When MoWV2S8 (space group P3m1) is calculated with optB88-vdW, the density of electronic states g(E) within roughly 0.4 eV on either side of the Fermi level is 0.261 states/eV per atom, the spin polarisation near the Fermi level is -26.49 % and the maximum spin magnetic moment on a single atom is 0.784 μ_B.